crystal & case & functional & remark & net Nb growth per cycle (200 °C) [atoms/nm²] & net Si growth per cycle (200 °C) [atoms/nm²] \\
\hline
thermal ALD process for NbSi$_2$ with NbF$_5$ as the first precursor and SiH$_2$Cl$_2$ as the second reactant on Si-terminated NbSi$_2$(10$\bar{1}$2) & doses: 10 Pa for 2 s then 100 Pa for 10 s, with 5 s purges & a mean-field microkinetic model on optB88-vdW//rev-vdW-DF2 (worse than guessing on published processes) & this model missed its lab check; some by-products' volatility is assumed; saturation is unsure, as dense layers rebuild the surface; self-limited growth, off the film's composition; the cycles swing, perhaps falsely, and their mean is taken & 1.1 & 1.1 \\